A Cr_B center in zinc-blende boron nitride (charge +1, spin 1, about Td symmetry, nucleus: B with 4 N at 1.55 to 1.57 Å, 4.44 Å from the atom with the most spin, mean of 12 alike) was studied in r2SCAN on HSE06 geometries (remark: in a test radical the isotropic part was over 25% off the all-electron value), where its isotropic ¹¹B hyperfine coupling constant equals 0.18 MHz and its dipolar hyperfine coupling T of ¹¹B (A∥ = a_iso + 2T) equals 0.28 MHz.